DFT results

At the HSE06 on r2SCAN geometries level, an O atom (bonded to 2 In and 1 Ga at 1.84 to 2.16 Å) in amorphous In-Ga-Zn oxide (In:Ga:Zn = 5:1:6) (defect-free, quenched sample 4) (remark: such values missed their lab check; a learned potential made the glass) shows a ¹⁷O quadrupolar coupling constant C_Q of 5.33 MHz. According to r²SCAN, an O atom (bonded to 4 In; 3.59 Å from the defect) at an O vacancy (charge 0; the missing O was bonded to 2 In and 1 Zn; nearest metals In at 1.6 Å, In at 1.9 Å, Zn at 3.4 Å, Zn at 3.4 Å and Zn at 3.5 Å) in low-density amorphous InGaZnO4 (5.53 g/cm³) (remark: such values missed their lab check; a learned potential made the glass) has a ¹⁷O quadrupolar coupling constant C_Q of 2.15 MHz and an electric field gradient asymmetry parameter of 0.43. According to r2SCAN with semicore states, an O atom (bonded to 2 In and 2 Ga at 1.88 to 2.40 Å) in amorphous indium gallium zinc oxide with an atomic ratio of In:Ga:Zn = 2:2:1 (pristine structure from quench run 4) (remark: such values missed their lab check; a learned potential made the glass; the sign means little, as η is near 1) has a ¹⁷O quadrupolar coupling constant C_Q of 1.36 MHz. According to HSE06 on r2SCAN geometries, an O atom (neighbours Ga at 1.78 Å (which has 4 O), Ga at 1.85 Å (4 O), In at 2.16 Å (6 O); 2.92 Å from the defect) at an O vacancy (charge +2; the missing O was bonded to 1 In and 2 Ga; nearest metals Ga at 2.6 Å, In at 2.7 Å, Ga at 2.8 Å, Zn at 3.3 Å and Ga at 3.3 Å) in amorphous indium gallium zinc oxide with an atomic ratio of In:Ga:Zn = 2:1:2 (remark: such values missed their lab check; a learned potential made the glass) has a ¹⁷O quadrupolar coupling constant C_Q of -4.35 MHz and an electric field gradient asymmetry parameter of 0.55.